DFT results

a-InGaZnO (In:Ga:Zn = 1:1:2), Zn atom (neighbours O at 1.95, 1.98, 2.04 and 2.05 Å; nearest metal Zn at 2.91 Å; 2.74 Å from the defect) at interstitial H (charge 0; as H on metal; nearest metals Zn at 1.8 Å, Zn at 2.4 Å, Zn at 2.4 Å, Zn at 2.7 Å and Zn at 3.1 Å) / HSE06 on r2SCAN geometries (remark: a learned potential made the glass; this form is never the stable one in HSE06) / s-orbital spin population in the atom's PAW sphere -0.002 electrons / p-electron spin moment of the atom within its PAW sphere -0.002 electrons / d-orbital spin population in the atom's PAW sphere 0.000 electrons
a-InGaZnO4 at a low density of 4.75 g/cm³, In atom (neighbours O at 2.05, 2.09, 2.13 and 2.14 Å; nearest metal Ga at 3.24 Å; 2.21 Å from the defect) at an O vacancy (charge +1; the missing O was bonded to 1 In and 2 Ga; nearest metals Ga at 1.9 Å, In at 2.2 Å, Ga at 2.6 Å, Zn at 3.2 Å and Zn at 3.3 Å) / HSE06 on r2SCAN geometries (remark: a learned potential made the glass; this form is never the stable one in HSE06) / s-orbital spin population in the atom's PAW sphere 0.037 electrons / p-electron spin moment of the atom within its PAW sphere 0.027 electrons / d-orbital spin population in the atom's PAW sphere 0.009 electrons
a-Ga-Zn-O (cation ratio Ga:Zn = 2:1), O atom (neighbours Ga at 1.84 Å (which has 4 O), Ga at 1.84 Å (3 O), Zn at 2.24 Å (6 O); 3.64 Å from the defect) at an O vacancy (charge +1; the missing O was bonded to 2 Ga and 1 Zn; nearest metals Zn at 1.9 Å, Ga at 2.1 Å, Ga at 2.3 Å, Ga at 3.5 Å and Zn at 3.8 Å) / HSE06 on r2SCAN geometries (remark: a learned potential made the glass; this form is never the stable one in HSE06) / s-orbital spin population in the atom's PAW sphere 0.003 electrons / p-electron spin moment of the atom within its PAW sphere 0.057 electrons
a-In-Zn-O (cation ratio In:Zn = 2:1), Zn atom (neighbours O at 1.87, 1.94 and 2.00 Å; nearest metal In at 2.96 Å; 2.36 Å from the defect) at an O vacancy holding one H (charge 0; as H on metal; the missing O was bonded to 3 In; nearest metals In at 1.7 Å, Zn at 2.4 Å, In at 2.5 Å, Zn at 2.5 Å and Zn at 3.2 Å) / r2SCAN meta-GGA (remark: a learned potential made the glass; the structure isn't a minimum in HSE06; it may ionize in a larger cell; this form is never the stable one in HSE06) / s-orbital spin population in the atom's PAW sphere -0.003 electrons / p-electron spin moment of the atom within its PAW sphere 0.009 electrons / d-orbital spin population in the atom's PAW sphere 0.018 electrons
amorphous In-Ga-Zn oxide (In:Ga:Zn = 1:3:6), O atom (neighbours Ga at 1.82 Å (which has 3 O), Ga at 2.01 Å (5 O), In at 2.28 Å (6 O), Zn at 2.28 Å (4 O); 5.49 Å from the defect) at an O vacancy (charge +1; the missing O was bonded to 1 Ga and 3 Zn; nearest metals Zn at 2.1 Å, Zn at 2.2 Å, Zn at 2.5 Å, Ga at 2.5 Å and Ga at 3.1 Å) / HSE06 on r2SCAN geometries (remark: a learned potential made the glass; this form is never the stable one in HSE06) / s-orbital spin population in the atom's PAW sphere 0.003 electrons / p-electron spin moment of the atom within its PAW sphere 0.060 electrons
a-InGaZnO (In:Ga:Zn = 1:3:2), H atom (neighbours Zn at 1.65 Å (which has 3 O), Zn at 1.82 Å (4 O), In at 2.43 Å (5 O); nearest O at 2.50 and 2.65 Å) at an O vacancy holding one H (charge 0; as H on metal; the missing O was bonded to 1 In, 1 Ga and 1 Zn; nearest metals Zn at 1.8 Å, Ga at 1.8 Å, In at 2.5 Å, Ga at 3.1 Å and Zn at 3.2 Å) / r2SCAN meta-GGA (remark: a learned potential made the glass; this form is never the stable one in HSE06) / s-orbital spin population in the atom's PAW sphere 0.029 electrons
amorphous form of Ga2O3, Ga atom (neighbours O at 1.84, 1.87, 1.91, 2.05 and 2.08 Å; nearest metal Ga at 2.97 Å; 3.73 Å from the defect) at an O vacancy (charge +1; the missing O was bonded to 3 Ga; nearest metals Ga at 1.7 Å, Ga at 1.7 Å, Ga at 1.8 Å, Ga at 3.7 Å and Ga at 3.7 Å) / LAK on r2SCAN geometries (remark: a learned potential made the glass; this form is never the stable one in HSE06) / s-orbital spin population in the atom's PAW sphere 0.002 electrons / p-electron spin moment of the atom within its PAW sphere 0.004 electrons / d-orbital spin population in the atom's PAW sphere 0.003 electrons
amorphous Ga-Zn oxide (Ga:Zn = 1:1), Ga atom (neighbours O at 1.85, 1.90 and 1.90 Å; nearest metal Zn at 2.89 Å; 1.77 Å from the defect) with the most spin in its sphere at an O vacancy (charge +1; the missing O was bonded to 2 Ga and 2 Zn; nearest metals Ga at 1.8 Å, Ga at 1.8 Å, Zn at 2.3 Å, Zn at 2.4 Å and Zn at 3.5 Å) / r2SCAN meta-GGA (remark: a learned potential made the glass; this form is never the stable one in HSE06) / s-orbital spin population in the atom's PAW sphere 0.099 electrons / p-electron spin moment of the atom within its PAW sphere 0.088 electrons / d-orbital spin population in the atom's PAW sphere 0.011 electrons
a-InGaZnO (In:Ga:Zn = 1:2:1), O atom (neighbours Zn at 1.91 Å (which has 4 O), Ga at 1.93 Å (4 O), Zn at 2.14 Å (5 O), In at 2.15 Å (6 O); 3.28 Å from the defect) at an O vacancy (charge +1; the missing O was bonded to 1 In, 1 Ga and 1 Zn; nearest metals Ga at 2.0 Å, Zn at 2.0 Å, In at 2.9 Å, Ga at 3.1 Å and Ga at 3.2 Å) / HSE06 on r2SCAN geometries (remark: a learned potential made the glass; this form is never the stable one in HSE06) / s-orbital spin population in the atom's PAW sphere 0.003 electrons / p-electron spin moment of the atom within its PAW sphere 0.036 electrons
a-In-Ga-O (cation ratio In:Ga = 1:2), O atom (neighbours Ga at 1.84 Å (which has 5 O), Ga at 1.90 Å (4 O), In at 2.23 Å (3 O); 3.61 Å from the defect) at an O vacancy holding one H (charge 0; as H on metal; the missing O was bonded to 1 In and 3 Ga; nearest metals Ga at 2.1 Å, In at 2.1 Å, Ga at 2.3 Å, Ga at 2.4 Å and Ga at 3.3 Å) / LAK on r2SCAN geometries (remark: a learned potential made the glass; this form is never the stable one in HSE06) / s-orbital spin population in the atom's PAW sphere 0.008 electrons / p-electron spin moment of the atom within its PAW sphere 0.045 electrons
a-InGaZnO (In:Ga:Zn = 10:1:1), In atom (neighbours O at 2.13, 2.14, 2.14, 2.15 and 2.24 Å; nearest metal Ga at 3.26 Å; 5.5 Å from the defect) at an O vacancy holding one H (charge 0; as H on metal; the missing O was bonded to 3 In; nearest metals In at 2.1 Å, In at 2.1 Å, In at 3.1 Å, In at 3.7 Å and Ga at 3.7 Å) / LAK on r2SCAN geometries (remark: a learned potential made the glass; it may ionize in a larger cell; this form is never the stable one in HSE06) / s-orbital spin population in the atom's PAW sphere 0.006 electrons / p-electron spin moment of the atom within its PAW sphere 0.002 electrons / d-orbital spin population in the atom's PAW sphere 0.001 electrons
a-In-Ga-O (cation ratio In:Ga = 1:1), Ga atom (neighbours O at 1.87, 1.88 and 1.91 Å; nearest metal Ga at 3.19 Å; 1.82 Å from the defect) with the most spin in its sphere at an O vacancy (charge +1; the missing O was bonded to 3 In and 1 Ga; nearest metals Ga at 1.8 Å, In at 2.3 Å, In at 2.6 Å, In at 2.7 Å and Ga at 3.6 Å) / LAK on r2SCAN geometries (remark: a learned potential made the glass; this form is never the stable one in HSE06) / s-orbital spin population in the atom's PAW sphere 0.124 electrons / p-electron spin moment of the atom within its PAW sphere 0.098 electrons / d-orbital spin population in the atom's PAW sphere 0.006 electrons
a-In-Zn-O (cation ratio In:Zn = 1:3), Zn atom (neighbours O at 1.97, 2.02, 2.03 and 2.05 Å; H at 1.71 Å; nearest metal Zn at 2.79 Å; 1.71 Å from the defect) at interstitial H (charge 0; as H on metal; nearest metals Zn at 1.7 Å, Zn at 2.1 Å, Zn at 2.5 Å, Zn at 2.8 Å and Zn at 3.1 Å) / LAK on r2SCAN geometries (remark: a learned potential made the glass; the structure isn't a minimum in HSE06; this form is never the stable one in HSE06) / s-orbital spin population in the atom's PAW sphere -0.010 electrons / p-electron spin moment of the atom within its PAW sphere -0.002 electrons / d-orbital spin population in the atom's PAW sphere 0.106 electrons
a-InGaZnO (In:Ga:Zn = 1:1:4), Ga atom (neighbours O at 1.82, 1.84 and 1.92 Å; nearest metal Zn at 2.62 Å; 2.21 Å from the defect) with the most spin in its sphere at an O vacancy holding one H (charge 0; as H on metal; the missing O was bonded to 2 Ga and 2 Zn; nearest metals Zn at 1.4 Å, Ga at 1.9 Å, Ga at 2.3 Å, Zn at 2.6 Å and Zn at 3.0 Å) / LAK on r2SCAN geometries (remark: a learned potential made the glass; this form is never the stable one in HSE06) / s-orbital spin population in the atom's PAW sphere 0.065 electrons / p-electron spin moment of the atom within its PAW sphere 0.088 electrons / d-orbital spin population in the atom's PAW sphere 0.013 electrons
a-Ga-Zn-O (cation ratio Ga:Zn = 1:2), O atom (neighbours Ga at 1.79 Å (which has 3 O), Zn at 1.94 Å (4 O), Zn at 1.97 Å (4 O); 2.81 Å from the defect) at an O vacancy (charge +1; the missing O was bonded to 1 Ga and 3 Zn; nearest metals Ga at 1.6 Å, Zn at 2.0 Å, Zn at 2.2 Å, Zn at 2.3 Å and Zn at 3.2 Å) / HSE06 on r2SCAN geometries (remark: a learned potential made the glass; this form is never the stable one in HSE06) / s-orbital spin population in the atom's PAW sphere 0.004 electrons / p-electron spin moment of the atom within its PAW sphere 0.074 electrons